Calculated properties

We ran PBEsol on Ca2Sc2O5 (P4/mmm, No. 123) and found that its calculated energy gap is 2.34 eV. We ran PBEsol on GaBiO4 (Cmmm, No. 65) (+2.25% shear strain between [100] and [001]) and found that its strain-induced change in total energy is 1.080 meV atom⁻¹ and its τ_shear is 1.289 GPa. When Rb4TlBr5 (I4, No. 79) is calculated with r2SCAN, the enthalpy of formation is -1.88 eV/atom. We ran LDA on Ba3B2Hf3O12 (P-62m, No. 189) and found that its electron effective mass is 0.65 mₑ.